r2SCAN+rVV10 run on β-Si₃N₄(0001) slab with 6.0 NH₂ and 6.0 NH surface sites per nm², reaction N-H* + Si3H8 → N-SiH2(SiH3)* + SiH4 (first ligand exchange), 1.50 nm² supercell finished: length of the new Si-N bond in the product = 1.71 Å